Calculated properties

Formula & Case & Functional & Remark & Standard reduction potential on the SHE scale [V] \\
\hline
aqueous half-reaction [RuF3(OH)2(H2O)]⁻ + H⁺ + e⁻ ⇌ [RuF3(OH)(H2O)2]⁻ & - & PBE0-D3(BJ)/SMD//B3LYP-D4 with 12 explicit outer waters & the method's mean absolute error on like measurements is 0.19 V & 0.69 \\
the aqueous half-reaction [WO(OH)3(H2O)2] + H⁺ + e⁻ ⇌ [W(OH)4(H2O)2] & - & r²SCAN-D4/SMD//B3LYP-D4 with 12 explicit outer waters & the method's mean absolute error on like measurements is 0.30 V & -1.10 \\
aqueous half-reaction [Ce(HO2)(H2O)7]³⁺ + e⁻ ⇌ [Ce(HO2)(H2O)6]²⁺ + H2O & ligand, in any protonation state: peroxide & PBE0-D3(BJ)/SMD//B3LYP-D4 with 12 explicit outer waters & the method's mean absolute error on like measurements is 0.19 V & 1.62 \\
aqueous half-reaction [IrCl(H2O)5]³⁺ + e⁻ ⇌ [IrCl(H2O)5]²⁺ & - & PBE0-D3(BJ)/SMD//B3LYP-D4 with no outer waters and a literature proton hydration energy & the same calculation in ωB97M-V/SMD missed its lab check; the method's mean absolute error on like measurements is 0.38 V; a structure keeps a stray imaginary mode & 2.63 \\
aqueous half-reaction [CrO2F3(OH)]²⁻ + 3 H⁺ + 3 e⁻ ⇌ [CrF3(OH)2(H2O)]²⁻ & - & LC-ωPBE-D3(BJ)/SMD//B3LYP-D4 with no outer waters & the same calculation in ωB97M-V/SMD missed its lab check; the method's mean absolute error on like measurements is 0.44 V & 1.74 \\
aqueous half-reaction [Cu(CHN4)(H2O)4]⁺ + e⁻ ⇌ [Cu(CHN4)(H2O)2] + 2 H2O & ligand, in any protonation state: tetrazolate & LC-ωPBE-D3(BJ)/SMD//B3LYP-D4 with no outer waters and a literature proton hydration energy & the same calculation in ωB97M-V/SMD missed its lab check; the method's mean absolute error on like measurements is 0.44 V; a structure keeps a stray imaginary mode & 0.74 \\
aqueous half-reaction [Cr(OH)2(H2O)4]⁺ + H⁺ + e⁻ ⇌ [Cr(OH)(H2O)4]⁺ + H2O & - & ωB97M-V/C-PCM//B3LYP-D4 with no outer waters & the same calculation in ωB97M-V/SMD missed its lab check & -0.09 \\
the aqueous half-reaction [AsO3(OH)]²⁻ + 2 H⁺ + 2 e⁻ ⇌ [AsO2(OH)]²⁻ + H2O & - & r²SCAN-D4/SMD//B3LYP-D4 with no outer waters & the same calculation in ωB97M-V/SMD missed its lab check; the method's mean absolute error on like measurements is 0.26 V & -0.02 \\
aqueous half-reaction [MoF5(OH)]⁻ + e⁻ ⇌ [MoF5(OH)]²⁻ & - & PBE0-D3(BJ)/SMD//B3LYP-D4 with no outer waters and a literature proton hydration energy & the same calculation in ωB97M-V/SMD missed its lab check; the method's mean absolute error on like measurements is 0.38 V & 0.05 \\
aqueous half-reaction [SnF3(OH)3]²⁻ + 2 H⁺ + 2 e⁻ ⇌ [SnF3(OH)]²⁻ + 2 H2O & - & r²SCAN-D4/SMD//B3LYP-D4 with no outer waters & the same calculation in ωB97M-V/SMD missed its lab check; the method's mean absolute error on like measurements is 0.26 V & -0.17 \\
aqueous half-reaction [VOCl(OH)(H2O)2] + e⁻ ⇌ [VCl(OH)3(H2O)]⁻ & - & r²SCAN-D4/SMD//B3LYP-D4 with 12 explicit outer waters & the method's mean absolute error on like measurements is 0.30 V & -0.36 \\
aqueous half-reaction [VO2Cl(OH)]⁻ + H2O + H⁺ + e⁻ ⇌ [VOCl(OH)2(H2O)]⁻ & - & ωB97M-V/SMD//B3LYP-D4 with 12 explicit outer waters & the method's mean absolute error on like measurements is 0.19 V & 0.89 \\
aqueous half-reaction [Fe(OH)(H2O)5]²⁺ + e⁻ ⇌ [Fe(OH)(H2O)5]⁺ & - & LC-ωPBE-D3(BJ)/SMD//B3LYP-D4 with no outer waters and a literature proton hydration energy & the same calculation in ωB97M-V/SMD missed its lab check; the method's mean absolute error on like measurements is 0.44 V & 1.01 \\
aqueous ([SbF3(OH)3]⁻ + 2 H⁺)/([SbF3(OH)]⁻ + 2 H2O) half-cell (n = 2) & - & DLPNO-CCSD(T)/CBS//B3LYP-D4 plus ωB97M-V/SMD solvation with no outer waters & the same calculation in ωB97M-V/SMD missed its lab check; the method's mean absolute error on like measurements is 0.29 V & 0.48 \\
aqueous half-reaction [VO(OH)3] + H2O + e⁻ ⇌ [VO(OH)3(H2O)]⁻ & - & r²SCAN-D4/SMD//B3LYP-D4 with no outer waters and a literature proton hydration energy & the same calculation in ωB97M-V/SMD missed its lab check; the method's mean absolute error on like measurements is 0.26 V & -0.53 \\
aqueous half-reaction [Cu(CH3S)(H2O)4]⁺ + e⁻ ⇌ [Cu(CH3S)(H2O)2] + 2 H2O & ligand, in any protonation state: methanethiolate & r²SCAN-D4/SMD//B3LYP-D4 with 12 explicit outer waters & the method's mean absolute error on like measurements is 0.30 V; a structure keeps a stray imaginary mode & 0.10 \\